Computed values

Cu1 O6 Sc3 [C2/m, no. 12] by DFT (r2SCAN) => volume 11.4 Å³/atom
BiVO4 [C2/c] by DFT (r2SCAN) => net moment 0.00 μB/atom
Co5Ga6 [Immm] by DFT (r2SCAN) => energy of formation -0.18 eV/atom
Cu7 Pd6 [P63/mmc, no. 194] by DFT (r2SCAN) => energy of formation -0.09 eV/atom
Li1 O4 Tc1 [F-43m, no. 216] by DFT (r2SCAN) => net moment 0.00 μB/atom
Br2 F2 Mo1 [Cmce, no. 64] by r2SCAN+U+rVV10 => density 4.19 g/cm³, energy above competing phases 109 meV/atom
Al1 Nb1 Zr1 [Cm, no. 8], spin-paired calculation by DFT (r2SCAN) => calculated band gap 0.00 eV
Au2 Bi1 Si3 [P21/m, no. 11] by DFT (r2SCAN) => density 8.70 g/cm³, energy above competing phases 88 meV/atom, cohesive energy 3.78 eV/atom, states at Fermi level 0.28 per eV per atom